Computed values

Within r2SCAN+rVV10, LiRe2Al2 in I4/mmm is found to have a volume of 14.2 Å³ per atom.